intermetallic LaTa2Ir2 (I4/mmm) | PET-OMat-S (machine-learned potential) | modulus of rigidity (Hill average): 55.13 GPa | Young's modulus (Voigt–Reuss–Hill average): 146.9 GPa | elastic modulus C11: 244.6 GPa | elastic modulus C12: 129.4 GPa | elastic modulus C13: 95.04 GPa | elastic modulus C33: 201.2 GPa
intermetallic Fe2Co3(0001) surface (R-3m), 8.1 Å film | HSE06 | work function φ: 3.9 eV